First-principles data

rev-vdW-DF2//r2SCAN+rVV10 gives the etch step *IrO2 + *O → IrO3(g) (the Ir is an adatom, and takes O from the terrace) on Ir(111) with a terrace O coverage of 8.8 nm⁻² (1.02 nm² surface cell) (remark: not checked against measurements; its electronic state is in doubt) a reaction energy (to the adsorbed products, before desorption) of -0.24 eV and a reaction energy (to the adsorbed product in its lowest form found) of -0.57 eV.
RPBE//rev-vdW-DF2 predicts that Zr(CH3CH(CH2)CH3)Br3_ads → ZrBr3_ads + CH3CH(CH2)CH3_ads on Al-terminated D023-ZrAl3(110) (remark: this method puts whole depositions too far uphill) has a reaction energy (each species adsorbed separately) of -0.04 eV.
r2SCAN+rVV10 gives the reaction Si-H + HBr → Si-Br + H2 of one molecule with one Si-H bond in hydrogenated amorphous silicon carbide (SiC:H) with 42% H (modelled as Si40C44H60) (at one 1.49 Å bond picked for a low product, with the attacked Si bonded to 1 H and 3 C, and the leaving H to 1 Si) (remark: this method missed its lab check on reaction energies; the glass is a bond-switching model) a reaction energy (from the free gas and the empty glass, with the by-product removed to the gas, negative if favourable) of -1.07 eV.
optB88-vdW//rev-vdW-DF2 predicts that the reaction Hf(N(CH3)2)4* → Hf(CH3NCH2)(N(CH3)2)3* + H* on Si-terminated HfSi(210) (axes b < c < a) (remark: this method puts whole depositions too far uphill) has a reaction energy (each species adsorbed separately) of -0.14 eV.
rev-vdW-DF2 on r2SCAN+rVV10 geometries gives the reaction Zn-O + NH3 → Zn-NH2 + H-O of one molecule with one Zn-O bond in amorphous ZnSnO3 (mean over 3 typical bonds) (remark: the same calculation in r2SCAN+rVV10 missed its lab check on reaction energies; a learned potential made the glass; the search is unsure in glasses with a metal; at some sites it includes a lasting rearrangement of the glass; at some sites the energy may include a settling of the glass) a reaction energy (from the free gas and the empty glass, negative if favourable) of 1.43 eV.
HSE06-D3(BJ)//r2SCAN+rVV10 gives the etch step (*Si)SiBr3 + Br2(g) → *SiBr + SiBr4(g) (Br2 breaking the last Si-Si back bond; once the site has reacted with 2 HBr) on Si(100)-(2×1):H with one H per dimer atom (1.18 nm² surface cell) (remark: not checked against measurements; may include the relief of strain in an etched pit) a reaction energy (from the separated reactants to the separated products) of -2.17 eV.
r2SCAN+rVV10//rev-vdW-DF2 predicts that the reaction Cu(P(CH3)3)(Cp)* → Cu(cyclo[CCHCHCHCH])(P(CH3)3)* + H* on Al/Cu-terminated η2-CuAl(001) (axes b < c < a) (remark: this method puts whole depositions too far uphill) has a reaction energy (each species adsorbed separately) of -0.40 eV.
ωB97M-V//r2SCAN+rVV10 predicts that the reaction AsH3(g) + CH3* → AsH2* + CH4(g) (exchange with a surface group; the molecule's H atom bonds to the surface group's C atom, and the rest of the molecule stays on the surface) at a surface Ga atom at the trench's edge on otherwise clean GaAs(001)-β2(2×4) (a neighbouring As bears H, 2.55 nm² cell) (remark: not checked against measurements) has a reaction energy (from the separated reactants to the separated products) of -0.32 eV, a reaction energy (from the separated reactants to the separated products, at the best site found) of -0.90 eV and a reaction energy (from the separated reactants to the adsorbed products, before desorption) of -0.60 eV.
r2SCAN+rVV10//rev-vdW-DF2 predicts that the reaction HCOOH* → HCO* + OH* on Ru(0001) precovered with 1.3 dmbd per nm² (1.59 nm² cell, dmbd: 2,3-dimethylbutadiene) (remark: not checked against measurements; an adsorbed state may be short-lived) has a reaction energy (each species adsorbed separately) of -0.50 eV.
HSE06-D3(BJ)//r2SCAN+rVV10 with a ωB97M-V cluster correction predicts that the etch step (*Ge)SiHF2 → *GeH + SiF2(g) (SiF2 leaving) on Ge(111) with a monolayer of H (one on each outermost Ge atom) (1.25 nm² surface cell) (remark: r2SCAN+rVV10 missed its lab check on desorption) has a reaction energy (to the separated products) of 1.69 eV.
RPBE//r2SCAN+rVV10 predicts that the ligand transfer O* + BBr3 → O-BBr2* + Br*, which hands Br to a top Mg atom (originally bonded to 5 O) on bare (100) facet of MgO (1.41 nm² surface cell) (remark: not checked against measurements; the ligand ends on another atom) has a reaction energy (from the separated reactants to the product) of -0.63 eV.
rev-vdW-DF2 gives the reaction MoH2(Cp)* → MoH2* + (Cp)* on Mo/Si-terminated tetragonal MoSi2(110) (remark: this method puts whole depositions too far uphill) a reaction energy (each species adsorbed separately) of 1.33 eV.
RPBE//rev-vdW-DF2 gives SiH3Cl* → SiH3* + Cl* over Si-terminated Mo3Si(110) in the presence of 3.0 CO per nm² (surface cell area 1.35 nm²) (remark: not checked against measurements) a reaction energy (each species adsorbed separately) of 0.11 eV.
rev-vdW-DF2 predicts that SiH3Cl* scission to SiH2Cl* + H* over Ni-terminated δ-phase Ni2Si (100) (lattice axes b < a < c) carrying 2.9 preadsorbed PF3 per nm² (surface cell area 1.05 nm²) (remark: not checked against measurements; an adsorbed state may be short-lived; it may split as it lands; the layer rearranges into a higher form than its reference, and a lower one may exist) has a reaction energy (each species adsorbed separately) of -0.38 eV.
r2SCAN+rVV10//rev-vdW-DF2 predicts that Al(C2H5)3Cl* → Al(C2H5)2Cl* + C2H5* on Al-terminated Ni2Al3(10-11) (remark: this method puts whole depositions too far uphill) has a reaction energy (each species adsorbed separately) of -0.68 eV.
rev-vdW-DF2 gives the splitting of surface-bound CH3CH(CH)O into surface-bound CH3CHCH and one oxygen adatom on the silicon/titanium-terminated (131) face of C54 TiSi2 (a-axis shortest, c-axis longest) (remark: not checked against measurements) a reaction energy (each species adsorbed separately) of -1.42 eV.
r2SCAN+rVV10//rev-vdW-DF2 gives the reaction AlH2(dmap)* → AlH(dmap)* + H* on Al/Cu-terminated θ-CuAl2(101) (dmap: 1-dimethylamino-2-propoxide) (remark: this method puts whole depositions too far uphill; a bond is so stretched that an adsorbate may be little more than its pieces) a reaction energy (each species adsorbed separately) of -0.36 eV.
optB88-vdW//rev-vdW-DF2 predicts that CH* dissociation to C* and H* on the Si/Ti termination of Ti5Si3(0001) (remark: not checked against measurements; the program warned about an electronic state; an adsorbed atom has sunk below the surface) has a reaction energy (each species adsorbed separately) of -3.03 eV.
optB88-vdW//rev-vdW-DF2 gives *HCOOH → *HCOO + *H on (CH3)3CN*-precovered Mo(321), 3.0 (CH3)3CN* nm⁻² (surface cell area 1.67 nm²) (remark: not checked against measurements; the layer rearranges into a lower form than its reference; the layer rearranges into a higher form than its reference, and a lower one may exist; the layer has a lower arrangement that the search missed; the search may have missed a lower arrangement of the layer) a reaction energy (each species adsorbed separately) of -1.80 eV.
PBE0-D3(BJ) on r2SCAN+rVV10 geometries gives the reaction Hf-O + H2 → Hf-H + H-O of one molecule with one Hf-O bond in Hf2Si2O5N2 with an amorphous structure (single typical site: bond length 2.11 Å, Hf under attack with 4 O and 2 N neighbors, departing O with 1 Si and 2 Hf neighbors at 97° and 100° to the bond) (remark: the same calculation in r2SCAN+rVV10 missed its lab check on reaction energies; a learned potential made the glass; other bonds change too; the search is unsure in glasses with a metal; the search may have missed a lower form) a reaction energy (from the free gas and the empty glass, negative if favourable) of 2.35 eV.
RPBE//rev-vdW-DF2 predicts that the elementary step AlHCl* + * → AlH* + Cl* on NiAl(100) with Al termination (remark: this method puts whole depositions too far uphill) has a reaction energy (each species adsorbed separately) of -0.24 eV.
optB88-vdW//rev-vdW-DF2 predicts that the reaction Rh(EtCp)(chd)* → Rh(cyclo[CH2CHCHCHCHCH])(EtCp)* + H* on Rh(100) (chd: 1,3-cyclohexadiene) (remark: this method puts whole depositions too far uphill; an adsorbate's ring lies on the surface, and has nearly left its metal) has a reaction energy (each species adsorbed separately) of -3.29 eV.
rev-vdW-DF2//r2SCAN+rVV10 predicts that the etch step *RuF + *F → RuF2(g) (the Ru is an adatom, and takes F from the terrace) on RuAl(110) with 1.0 F per nm² on its terrace (1.00 nm² cell) (remark: not checked against measurements; its electronic state is in doubt; r2SCAN+rVV10's magnetism here may be an artefact; the open-shell product is less sure) has a reaction energy (to the separated products) of 4.80 eV and a desorption energy of the gaseous product (from its lowest adsorbed form found) of 4.78 eV.
optB88-vdW//rev-vdW-DF2 gives the reaction Si3H8* → SiH3SiHSiH3* + H* on Si-terminated MnP-type RhSi(011) (axes b < a < c) precovered with 4.4 CH2CHCH2 per nm² (1.58 nm² cell) (remark: not checked against measurements; the layer rearranges into a higher form than its reference, and a lower one may exist; a pose with a barely broken bond is lower; an adsorbed state may be short-lived) a reaction energy (each species adsorbed separately) of 0.28 eV.
optB88-vdW//rev-vdW-DF2 predicts that the reaction Ti(N(CH3)2)3(Cp)* + H* → Ti(N(CH3)2)3* + CpH* on Si-terminated TiSi(210) (axes b < c < a) (remark: this method puts whole depositions too far uphill) has a reaction energy (each species adsorbed separately) of -0.83 eV.
RPBE//r2SCAN+rVV10 gives the reaction O-H* + O-Hf(OtBu)3* → (O)2Hf(OtBu)2* + tBuOH (later ligand exchange; following O-H* + Hf(OtBu)4 → O-Hf(OtBu)3* + tBuOH; the grafted Hf is bonded to two O of the surface) on hydroxylated monoclinic HfO2(-111), with 2.3 terminal OH and 2.3 bridging OH per nm² (1.31 nm² cell) (remark: not checked against measurements; may be largely strain; other bonds change too) a reaction energy (to the separated products) of 0.57 eV and a desorption energy of the gaseous product of -0.55 eV.
PBE0-D3(BJ) on r2SCAN+rVV10 geometries predicts that the reaction P=O + H2 → P(H)-OH of one molecule with one P=O bond in phosphosilicate glass (PSG) with P:Si = 1:8 (Si32P4O74 model) (at one representative 1.45 Å bond, attacked P with P–O bond lengths of 1.45, 1.55, 1.58 and 1.58 Å, double-bonded O bound to 1 P) (remark: the same calculation in r2SCAN+rVV10 missed its lab check on reaction energies; the glass is a bond-switching model) has a reaction energy (from the free gas and the empty glass, negative if favourable) of 0.58 eV.
rev-vdW-DF2//r2SCAN+rVV10 predicts that the reaction CH3(g) + H* → CH4(g) (abstraction by a radical) at a surface In atom on H-covered InN(0001) surface (H-covered to 0.75 monolayer, 1.30 nm² periodic surface cell) (remark: not checked against measurements; its electronic state is in doubt) has a reaction energy (from the separated reactants to the separated products) of -2.39 eV, a reaction energy (from the separated reactants to the adsorbed products, before desorption) of -2.61 eV and a desorption energy of the gaseous product of 0.22 eV.
rev-vdW-DF2 on r2SCAN+rVV10 geometries gives the reaction Al-O + H2 → Al-H + H-O of one molecule with one Al-O bond in HfAl2O5 with an amorphous structure (minimum over the sampled bonds of this type) (remark: the same calculation in r2SCAN+rVV10 missed its lab check on reaction energies; a learned potential made the glass; the search is unsure in glasses with a metal; the attacked bond doesn't fully break) a reaction energy (from the free gas and the empty glass, negative if favourable) of 0.74 eV.
optB88-vdW//rev-vdW-DF2 gives Cl elimination from adsorbed cyclo[C(CH3)(SiCl3)CHCHCHCH] to cyclo[C(CH3)(SiCl2)CHCHCHCH]* and Cl* on the ZrSi2(021) surface terminated by Si (axes c < a < b) (remark: not checked against measurements) a reaction energy (each species adsorbed separately) of -1.08 eV.
RPBE//r2SCAN+rVV10 predicts that the reaction BH3 → BH2* + H* (dissociative adsorption) on bare cubic TaN(100), distorted (1.54 nm² surface cell) (remark: not checked against measurements; a structure isn't fully relaxed; its electronic state is in doubt; the ideal slab's distortion is peculiar to this cell) has a reaction energy (from the separated reactants to the product) of -1.38 eV.
RPBE//rev-vdW-DF2 gives the reaction SiH3N(C(CH3)(NCH(CH3)2))(CH(CH3)2)* → SiH2N(C(CH3)(NCH(CH3)2))(CH(CH3)2)* + H* at the Ni/Si-terminated NiSi(010) surface, with lattice constants b < a < c (remark: not checked against measurements; a lower, chelated state may have been missed; may include a sideways shift of the top layer, which this method favours) a reaction energy (each species adsorbed separately) of -0.78 eV.